First-principles data

[PBE] ordered Hf₀.₅Zr₀.₅O₂ (space group Pmmn, No. 59) (remark: doubtful: it includes the strain energy of another functional's geometry): E_f = -3.47 eV/atom
[optB88-vdW] GeS (space group F4̄3m, No. 216): E_f = -0.14 eV/atom [expt.: GeS (Pnma): formation enthalpy = -69 kJ/mol (298 K)]
[PET-MAD-S 1.6 (machine-learned potential)] ordered MoSe₀.₅Te₁.₅ (space group P6̄m2, No. 187), P3m1 chemical order, 15% hetero-pairs (remark: doubtful: it includes the strain energy of another functional's geometry): E_f = -0.39 eV/atom
[PBEsol] ordered Sn₀.₅Si₀.₅Se₂ (space group F4̄3m, No. 216) (remark: doubtful: it includes the strain energy of another functional's geometry): E_f = 0.33 eV/atom
[PBE] SrCo2O3 (space group Cmmm): E_f = -1.42 eV/atom
[PBEsol] FeCo₃S₈ (space group R3̄, No. 148): E_f = -0.56 eV/atom
[PET-OMAD-S (machine-learned potential)] TiWN2 (space group P-6m2): E_f = -1.21 eV/atom
[MACE-MPA-0 (machine-learned potential)] BeHgZn₂Te₄ (space group Pm, No. 6): E_f = -0.35 eV/atom
[PBEsol] Ru₃Rh (space group Pm3̄m, No. 221): E_f = 0.08 eV/atom
[r2SCAN] TaNb2C3 (space group C2/m): E_f = -0.60 eV/atom
[r2SCAN+rVV10] Sr₂ZrTiO₆ (space group P4/mmm, No. 123): E_f = -3.54 eV/atom
[PET-OMAD-S (machine-learned potential)] ScAl2BSb4 (space group P3m1): E_f = 0.10 eV/atom
[PET-OMat-S (machine-learned potential)] TaTiSi₄ (space group Amm2, No. 38): E_f = -0.44 eV/atom
[LDA] VRe₃P₄ (space group Pmm2, No. 25) (remark: doubtful: it includes the strain energy of another functional's geometry): E_f = -0.44 eV/atom
[vdW-DF-C09] CaCu5-type LaCu5 (space group P6/mmm): E_f = -0.13 eV/atom [expt.: formation enthalpy = -75.7 kJ/mol (298 K)]
[PW91] PbAl₂HfO₆ (space group Imm2, No. 44) (remark: doubtful: it includes the strain energy of another functional's geometry): E_f = -2.69 eV/atom